Simulation summary

1. Ta4CN (C2/m), neutral Ta vacancy (next to 2 C and 1 N), 36-atom cell: r²SCAN average displacement of first-nearest-neighbor atoms away from the defect site 0.069 angstrom, largest host-atom relaxation distance 0.082 angstrom
2. AlGa7Se6S2 (P3m1, #156), neutral Ga vacancy (VGa) (site 4 of 7), 48 atoms per supercell: r2SCAN+D3(BJ) average displacement of first-nearest-neighbor atoms away from the defect site -0.613 angstrom, largest host-atom relaxation distance 1.194 angstrom
3. SnGeSi6 (Pmm2, #25), neutral Si vacancy (VSi) (site 3 of 6), 32 atoms per supercell: r²SCAN average displacement of first-nearest-neighbor atoms away from the defect site -0.436 angstrom, largest host-atom relaxation distance 1.977 angstrom
4. T2-Ta5B2Si (I4/mcm), neutral Ta vacancy (4-fold site), 32-atom cell: r²SCAN average displacement of first-nearest-neighbor atoms away from the defect site 0.062 angstrom, largest host-atom relaxation distance 0.123 angstrom
5. TiAgAl2 (I-4m2), neutral Ti vacancy, 36-atom cell: r²SCAN average displacement of first-nearest-neighbor atoms away from the defect site -0.041 angstrom, largest host-atom relaxation distance 0.136 angstrom
6. AuGdBaSe3 (Cmcm, #63), neutral Se vacancy (VSe) (next to 2 Au, 2 Ba and 2 Gd), 36 atoms per supercell: GGA-PBEsol average displacement of first-nearest-neighbor atoms away from the defect site -0.249 angstrom, largest host-atom relaxation distance 0.828 angstrom
7. W2Ta5 (R-3m, #166), neutral W vacancy (VW), 28 atoms per supercell: r²SCAN average displacement of first-nearest-neighbor atoms away from the defect site -0.084 angstrom, largest host-atom relaxation distance 0.178 angstrom
8. Sn3Ge5 (Cm, #8), neutral Ge vacancy (VGe) (site 4 of 5), 32 atoms per supercell: r²SCAN average displacement of first-nearest-neighbor atoms away from the defect site -0.587 angstrom, largest host-atom relaxation distance 2.031 angstrom
9. Hf2TiPt9 (P4/mmm), neutral Pt vacancy (site 3 of 4), 24-atom cell: r²SCAN average displacement of first-nearest-neighbor atoms away from the defect site -0.022 angstrom, largest host-atom relaxation distance 0.042 angstrom
10. Sr2Au3ZnGa4 (P-4m2), neutral Au-on-Zn antisite, 40-atom cell: r²SCAN average displacement of first-nearest-neighbor atoms away from the defect site 0.011 angstrom, largest host-atom relaxation distance 0.049 angstrom
11. Y3PdCu2 (P4/mmm), neutral Y vacancy (next to 4 Cu and 4 Pd), 24-atom cell: r²SCAN average displacement of first-nearest-neighbor atoms away from the defect site 0.336 angstrom, largest host-atom relaxation distance 1.061 angstrom
12. Mo2SiGe3 (Cm), neutral Si vacancy, 36-atom cell: r²SCAN average displacement of first-nearest-neighbor atoms away from the defect site -0.016 angstrom, largest host-atom relaxation distance 0.221 angstrom
13. Al2Ni3PdHf2 (P-4m2, #115), neutral Ni-on-Hf antisite (NiHf), 32 atoms per supercell: r²SCAN average displacement of first-nearest-neighbor atoms away from the defect site -0.073 angstrom, largest host-atom relaxation distance 0.352 angstrom
14. Mg3Zn4Se7 (R3m), neutral Zn vacancy (site 4 of 4), 42-atom cell: r²SCAN average displacement of first-nearest-neighbor atoms away from the defect site -0.045 angstrom, largest host-atom relaxation distance 0.089 angstrom
15. Zn4Mg3S2Se5 (R3m, #160), neutral Zn vacancy (VZn) (site 1 of 4), 42 atoms per supercell: r²SCAN average displacement of first-nearest-neighbor atoms away from the defect site -0.060 angstrom, largest host-atom relaxation distance 0.083 angstrom
16. NiCoAs (Pnma, #62), neutral As vacancy (VAs), 24 atoms per supercell: GGA-PBEsol average displacement of first-nearest-neighbor atoms away from the defect site -0.102 angstrom, largest host-atom relaxation distance 0.498 angstrom
17. Al2Ir3Mn (P4/mmm, #123), neutral Al vacancy (VAl), 24 atoms per supercell: r²SCAN average displacement of first-nearest-neighbor atoms away from the defect site -0.035 angstrom, largest host-atom relaxation distance 0.104 angstrom
18. AuCu4Si (C2/m), neutral Cu-on-Au antisite, 24-atom cell: r²SCAN average displacement of first-nearest-neighbor atoms away from the defect site -0.066 angstrom, largest host-atom relaxation distance 0.157 angstrom
19. Pb4Cd3SnSe8 (Pm), neutral Se vacancy (site 8 of 8), 32-atom cell: r²SCAN average displacement of first-nearest-neighbor atoms away from the defect site -0.155 angstrom, largest host-atom relaxation distance 0.505 angstrom
20. Hf4NbCN4 (Cm), neutral N vacancy (site 4 of 4), 30-atom cell: r²SCAN average displacement of first-nearest-neighbor atoms away from the defect site 0.034 angstrom, largest host-atom relaxation distance 0.043 angstrom
21. Ga4Pd3IrY2 (P-4m2, #115), neutral Pd vacancy (VPd) (4-fold site), 30 atoms per supercell: r²SCAN average displacement of first-nearest-neighbor atoms away from the defect site -0.349 angstrom, largest host-atom relaxation distance 0.377 angstrom
22. AlInSc2N4 (P4/mmm, #123), neutral In vacancy (VIn), 32 atoms per supercell: r²SCAN average displacement of first-nearest-neighbor atoms away from the defect site 0.101 angstrom, largest host-atom relaxation distance 0.106 angstrom
23. FeRu2HfC (P4/mmm, #123), neutral Hf vacancy (VHf), 30 atoms per supercell: GGA-PBEsol average displacement of first-nearest-neighbor atoms away from the defect site 0.022 angstrom, largest host-atom relaxation distance 0.072 angstrom
24. Pd7Fe (I4/mmm, #139), neutral Pd vacancy (VPd) (next to 2 Fe and 10 Pd), 32 atoms per supercell: GGA-PBEsol average displacement of first-nearest-neighbor atoms away from the defect site -0.046 angstrom, largest host-atom relaxation distance 0.107 angstrom
25. Pd4La2As3P (P-4m2, #115), neutral Pd vacancy (VPd) (site 2 of 3), 40 atoms per supercell: r²SCAN average displacement of first-nearest-neighbor atoms away from the defect site -0.021 angstrom, largest host-atom relaxation distance 0.056 angstrom
26. Bi3GaAg3S8 (R-3m, #166), neutral Ga-on-Ag antisite (GaAg), 30 atoms per supercell: r²SCAN average displacement of first-nearest-neighbor atoms away from the defect site -0.198 angstrom, largest host-atom relaxation distance 0.258 angstrom
27. CaRhAl11 (P-1), neutral Al vacancy (next to 12 Al, 1 Ca and 1 Rh), 26-atom cell: r²SCAN average displacement of first-nearest-neighbor atoms away from the defect site -0.021 angstrom, largest host-atom relaxation distance 0.173 angstrom
28. Ir4Y2GeSi3 (P-4m2, #115), neutral Ir vacancy (VIr) (site 1 of 3), 30 atoms per supercell: r²SCAN average displacement of first-nearest-neighbor atoms away from the defect site -0.075 angstrom, largest host-atom relaxation distance 0.106 angstrom
29. IrAlO4 (I41md), neutral Ir vacancy, 48-atom cell: r²SCAN average displacement of first-nearest-neighbor atoms away from the defect site 0.114 angstrom, largest host-atom relaxation distance 0.203 angstrom
30. LaPd4Al (Cmmm), neutral La vacancy, 36-atom cell: r²SCAN average displacement of first-nearest-neighbor atoms away from the defect site -0.012 angstrom, largest host-atom relaxation distance 0.097 angstrom
31. LiTiNO (Pmmn), neutral N vacancy, 32-atom cell: GGA-PBEsol average displacement of first-nearest-neighbor atoms away from the defect site 0.104 angstrom, largest host-atom relaxation distance 0.126 angstrom
32. Ga3Pt4La2Si (P-4m2, #115), neutral Si-on-Ga antisite (SiGa) (4-fold site), 30 atoms per supercell: r²SCAN average displacement of first-nearest-neighbor atoms away from the defect site -0.077 angstrom, largest host-atom relaxation distance 0.077 angstrom